Calculated properties

DFT-PBEsol predicts that the (10-10) facet of Sc2In intermetallic (space group P63/mmc) (17.3 Å thin film) has a surface energy per unit area of 1.41 J/m2.

DFT-PBEsol predicts that the (11-20) facet of magnesium cadmium sulfide (MgCdS2) (space group R3m) (6.1 Å thin film) has a surface energy per unit area of 0.56 J/m2.

DFT-PBEsol gives the (010) surface of ZrTiSi4 (space group Amm2) (7.2 Å film) a surface energy per unit area of 2.14 J/m2.

PW91 gives the (100) facet of zirconium titanium niobium nitride (Zr2Ti2NbN5) (space group C2/m) (18.2 Å thin film) (remark: doubtful: it includes the strain energy of another functional's geometry) a surface energy per unit area of 2.64 J/m2.

MACE-MPA-0 (machine-learned potential) predicts that the (110) facet of hafnium tin oxide (HfSnO4) (space group I41md) (4.8 Å thin film) has a surface energy per unit area of 1.07 J/m2.

SevenNet-0 (machine-learned potential) gives the (010) facet of hafnium silicate (HfSiO4) (space group Cmmm) (6.6 Å thin film) a surface energy per unit area of 0.93 J/m2.

PET-MAD-S 1.6 (machine-learned potential) predicts that the (11-20) facet of CuPt-ordered GaInSb2 (space group R3m) (6.8 Å thin film) has a surface energy per unit area of 0.50 J/m2.

DFT-r2SCAN gives the (11-20) facet of CoFe intermetallic (space group P-6m2) (7.5 Å thin film) (remark: doubtful: it includes the strain energy of another functional's geometry) a surface energy per unit area of 1.68 J/m2.